* tetragonal AgMg₂AlSe₄ (space group I4̄2m), (110)-oriented surface, outermost layer Se, subsurface 2 Mg, from the bulk band edges: r2SCAN+rVV10 ionization energy 6.1 eV
* hexagonal CrRhAs (space group P6̄2m), (112̄1)-oriented surface, outermost layer 2 As, subsurface 2 Cr and, on the other side, outermost layer RhAs, subsurface Cr: DFT (r2SCAN) mean surface energy γ 1.30 J/m2, mean tensile surface stress averaged over in-plane directions 1.9 N/m
* columbite-type MgV₂O₆, (100)-oriented surface, outermost layer O, subsurface V, from the bulk band edges: hybrid DFT (HSE06) EA 5.3 eV
* orthorhombic PaO₂Br (space group Cmcm): r2SCAN+rVV10 E_hull 0.0 meV atom⁻¹, atomization energy per atom 6.76 eV/atom, ρ 6.69 g/cm3, ΔHf (incl. SOC) -3.279 eV/atom
* rhombohedral InAlSb₂ (space group R3m), interstitial H (Hᵢ): hybrid DFT (HSE06) (-1/+1) charge transition level above the VBM 0.48 eV, (-1/+1) charge transition level below the CBM 0.68 eV
* KZn2(BO3)Cl2 (space group R32), S on Cl's site: r2SCAN with HSE06 band edges (remark: further charges may be stable) E_ZPL (hole capture, initial charge -1) 2.94 eV, E_rel (h⁺ capture at q = -1) 0.82 eV, mean phonon energy ħω for hole capture at q = -1 44 meV, lower bound on the Huang–Rhys factor S for hole capture in charge state -1 18.5, classical activation energy for non-radiative capture of a hole by the defect with charge -1 1.36 eV, free-to-bound emission peak (radiative hole capture, initial q = -1) 2.11 eV
* t-AlF₃: r2SCAN with HSE06 band edges (remark: only lower bounds) Fermi-level limit for hole doping measured upward from the top of the valence band 0.26 eV
* rhombohedral HgCd₃Cl₈ (space group R3̄m), interstitial H (Hᵢ), Δμ at the growth limit of lowest defect ΔHf: r2SCAN+rVV10 with HSE06 band edges (remark: further charges may be stable) E_form (EF at midgap) 1.09 eV
* MnPt (space group P4/mmm), dilute Cu solute: DFT (r2SCAN) (remark: it replaces Mn; with a chemical potential of -1.23 eV for the replaced atom) enthalpy of solution from the pure element -0.43 eV
* zinc-blende InP, Cd-N pair (CdIn–NP): DFT (r2SCAN) complex binding energy (positive if bound) for Cd_{In}⁻¹ + N_{P}⁰ → (Cd_{In}–N_{P})⁻¹ 0.10 eV
* Ba3ZnNb2O9 (space group P-3m1), (01-12) surface, ending in half a plane of O over BaNbO, from the bulk band edges: hybrid DFT (HSE06) ionization energy 6.5 eV
* cubic Zn₈Se₇S (space group F4̄3m), migration of the Zn vacancy, ion charge: 2, path: the easiest: r2SCAN on a learned potential's paths migration energy 1.16 eV
* triclinic Rb₂Cu(H₂P₂O₇)₂·2H₂O (space group P1̄), (010)-oriented surface, outermost layer half a plane of O, subsurface H, from the bulk band edges: hybrid DFT (HSE06) EA 3.9 eV
* huntite-type NdGa₃(BO₃)₄, vacant Nd site (VNd): r2SCAN with HSE06 band edges (remark: further charges may be stable) FWHM at 300 K of the luminescence from electron capture by a centre of charge -2 0.87 eV
* feldspar-type SrGa₂Si₂O₈: r2SCAN with HSE06 band edges (remark: only lower bounds) Fermi-level limit for hole doping measured upward from the top of the valence band 2.72 eV
* MgGa2SiN4 (space group I-42m), Ga on Mg's site: r2SCAN with HSE06 band edges (0/+1) charge transition level above the VBM 4.15 eV, (0/+1) charge transition level below the CBM 0.05 eV